Calculated properties

[PBEsol] RbNaZnO2 in C2/c, No. 15: mean atomic volume = 15.7 Å³ per atom